{"compound": "Cu2 Hf1 P2", "space_group": "P-3m1, no. 164", "method": "r²SCAN", "E_form [eV/atom]": -0.71}
{"compound": "Mg2HgS3", "space_group": "Cc", "method": "r2SCAN+rVV10", "E_form [eV/atom]": -1.16}
{"compound": "Fe1 Re2 Si1", "space_group": "Imm2, no. 44", "method": "r²SCAN", "E_form [eV/atom]": -0.10}
{"compound": "In3 S6 Sc1", "space_group": "R3, no. 146", "method": "r2SCAN+rVV10", "E_form [eV/atom]": -1.11}
{"compound": "SrPt2As2", "space_group": "P21/c", "method": "r²SCAN", "E_form [eV/atom]": -0.86}
{"compound": "Mg4Rh7As6", "space_group": "Im-3m", "method": "r²SCAN", "E_form [eV/atom]": -0.70}
{"compound": "monoclinic double perovskite Lu2NiMnO6", "method": "r2SCAN+U+rVV10", "E_form [eV/atom]": -2.85}
{"compound": "Zn12Ge5SiO24", "space_group": "P1", "method": "r2SCANh", "E_form [eV/atom]": -1.86}
{"compound": "Na2 O3 V1", "space_group": "Pnma, no. 62", "method": "r2SCAN+rVV10", "E_form [eV/atom]": -2.36}
{"compound": "Ag7 Hf4 Na1 O32 P8", "space_group": "P1, no. 1", "method": "r2SCANh", "E_form [eV/atom]": -2.36}
{"compound": "Bi1 Sc1 Zr2", "space_group": "I-4, no. 82", "method": "r²SCAN", "E_form [eV/atom]": -0.39}
{"compound": "Y5Si3", "space_group": "P63/mcm", "method": "r2SCAN+rVV10", "E_form [eV/atom]": -0.80}